First-principles data

## Sn₃In₂K [P3̄m1]
r2SCAN+rVV10 results
K_0: 24 GPa

## Ti₂ZrHfAs₂ [I4mm]
r2SCAN meta-GGA results
magnetic moment per atom: 0.00 Bohr magnetons per atom

## AlMnFe₂ [I4/mmm]
r2SCAN+DMFT at 600 K with a fixed double counting, paramagnetic, with an assumed rate for phonons results
ρ(T = 600 K) calculated within DMFT: 114 μΩ-cm
paramagnetic DMFT Seebeck coefficient at 600 K: -1 μV K⁻¹

## (130) V₄SiC₂ surface [Cmcm]
r2SCAN meta-GGA results
surface energy σ: 2.00 J m-2

## Li2LaGa4 [R-3m]
r2SCAN+D4 results
atomic volume: 18.6 Å³/atom

## Ga₂CuRh [Cmme]
phonons alone in PBEsol, at 300 K results
electron mean free path λ (300 K): 33.0 nm

## Bi₂GaBa [I4/mmm]
r2SCAN+rVV10 results
atomic volume: 32.7 Å³/atom

## chromium dinitride (CrN₂) [P6₃/mmc], (101̄2) surface plane, ISPIN = 1
r2SCAN meta-GGA results
surface energy σ: 2.67 J m-2